Calculated properties

Calculations on the VTi2CN2(11-20) surface [P3m1] (5.9 Å film) with DFT (PBEsol) yield a density of states within about 0.2 eV of the Fermi energy of 0.547 states/eV per atom.
Calculations on the face-centered cubic Pt(110) surface (5.6 Å film) with DFT (PBE) yield a density of states within about 0.2 eV of the Fermi energy of 1.978 states/eV per atom.
Calculations on a slab model of the (11-20) surface of WZrC2 (about 9 Å thick (on the ordered crystal's own axes)) with PW91 yield a density of states within about 0.2 eV of the Fermi energy of 0.532 states/eV per atom.
With RPBE, we obtain for WNbO4 [Cmmm] a density of states within about 0.2 eV of the Fermi energy of 0.501 states/eV per atom.
Calculations on Si2CGe [R3m] with WC yield a density of states within about 0.2 eV of the Fermi energy of 0.212 states/eV per atom.
With BLYP, we obtain for the (010) surface of PtNiCu2 [Cm] (4.0 Å film) a density of states within about 0.2 eV of the Fermi energy of 0.934 states/eV per atom and a largest local magnetic moment (spin contribution) of 0.702 μ_B.
Calculations on TiLiO2 [I4_1/amd] with DFT (PBEsol) yield a density of states within about 0.2 eV of the Fermi energy of 0.312 states/eV per atom.
Calculations on Ag2F [P-3m1] with r2SCAN meta-GGA yield a density of states within about 0.2 eV of the Fermi energy of 0.106 states/eV per atom.
With DFT (PBEsol), we obtain for the (001) surface of TiV3O8 [Immm] (9.8 Å film) a density of states within about 0.2 eV of the Fermi energy of 0.385 states/eV per atom, a spin polarisation of the electronic states near the Fermi level of 99.61 % and a largest local magnetic moment (spin contribution) of 1.429 μ_B.
Calculations on the CuO(101) surface [P4_2/mmc] (5.0 Å film) with r2SCAN meta-GGA yield a density of states within about 0.2 eV of the Fermi energy of 0.559 states/eV per atom.
Calculations on the (11-20) surface of AlB2-type HfB2 [P6/mmm] (7.8 Å film) with r2SCAN meta-GGA yield a density of states within about 0.2 eV of the Fermi energy of 0.395 states/eV per atom.
Calculations on the Mo2AsP(100) surface [Pmn2_1] (8.2 Å film) with WC yield a density of states within about 0.2 eV of the Fermi energy of 0.762 states/eV per atom.
Calculations on Mn3S2Se [Immm] with DFT-LDA (remark: doubtful) yield a density of states within about 0.2 eV of the Fermi energy of 0.772 states/eV per atom.
Calculations on the (110) surface of B2 AuMg [Pm-3m] (4.6 Å film) with PBE+D3(BJ) yield a density of states within about 0.2 eV of the Fermi energy of 0.556 states/eV per atom.
Calculations on the WC-type NbN(11-20) surface (10.2 Å film) with rev-vdW-DF2 yield a density of states within about 0.2 eV of the Fermi energy of 0.458 states/eV per atom.
With r2SCAN+rVV10, we obtain for an atomically thin sheet of 1T-VTe2 [P-3m1] (2 layers) a density of states within about 0.2 eV of the Fermi energy of 0.565 states/eV per atom, a spin polarisation of the electronic states near the Fermi level of 70.28 % and a largest local magnetic moment (spin contribution) of 1.531 μ_B.
Calculations on the (001) surface of Pd [Fm-3m] (21.3 Å film) with DFT (PBE) yield a density of states within about 0.2 eV of the Fermi energy of 2.157 states/eV per atom.
With DFT (PBEsol), we obtain for the VTaC(11-20) surface [P3m1] (4.5 Å film) a density of states within about 0.2 eV of the Fermi energy of 0.913 states/eV per atom.
Calculations on the Sn6CuAu5(10-10) surface [P-3m1] (3.8 Å film) with optB88-vdW (remark: doubtful) yield a density of states within about 0.2 eV of the Fermi energy of 0.634 states/eV per atom.
Calculations on the TiKSe2(11-20) surface [R3m] (5.6 Å film) with DFT (PBE) yield a density of states within about 0.2 eV of the Fermi energy of 0.352 states/eV per atom, a spin polarisation of the electronic states near the Fermi level of -10.44 % and a largest local magnetic moment (spin contribution) of 0.484 μ_B.
Calculations on the AuGe2(311) surface [Fm-3m] (9.3 Å film) with DFT-LDA yield a density of states within about 0.2 eV of the Fermi energy of 0.346 states/eV per atom.
Calculations on a sheet of ReSTe [R3m] (2 layers) with PBE+D3(BJ) yield a density of states within about 0.2 eV of the Fermi energy of 0.827 states/eV per atom.
With r2SCAN meta-GGA, we obtain for the (100) surface of WRuN [P4/nmm] (7.0 Å film) a density of states within about 0.2 eV of the Fermi energy of 0.620 states/eV per atom.
Calculations on an atomically thin sheet of MoPI [P6_3mc] (4 layers) with DFT-LDA yield a density of states within about 0.2 eV of the Fermi energy of 0.359 states/eV per atom.